DFT results

We ran PBE+D3(BJ) on an isolated sheet of In₂GaSe₃ in Cm (2-layer slab) and found that its cleavage energy is 0.32 J/m2.
We ran DFT (LDA) on an isolated sheet of SnPtS₄ in P2/m (1-layer) and found that its cleavage energy is 0.23 J/m2.
When an isolated sheet of GaSbSe₂Te in R3m (2-layer slab) is calculated with PBE+D3(BJ), the cleavage energy is 0.40 J/m2.
We ran MACE-MPA-0+D3(BJ) (machine-learned potential) on an isolated sheet of massicot (PbO) (1-layer) and found that its cleavage energy is 0.44 J/m2.